First-principles data

Crystal; Symmetry; Method; Result
SnBeTl2S4; I-4; HSE06 hybrid DFT; "calculated direct gap Eg^dir 2.99 eV; calculated band gap with SOC 2.18 eV; calculated minimum direct band gap with spin-orbit coupling 2.71 eV"
PdLiCs2F6; C2/m; HSE06 hybrid DFT; calculated direct gap Eg^dir 2.56 eV